Computed values

Crystal, Space group, Case, Functional, Result
monoclinic Ge₂IrNi, "P2₁/c, monoclinic", 2 + 2 superlattice, DFT-PBEsol, N(E) within ~0.4 eV of EF 0.332 states/eV per atom
SrAgIn2Sn, I4mm, -, DFT-HSE06, calculated energy gap 0.0 eV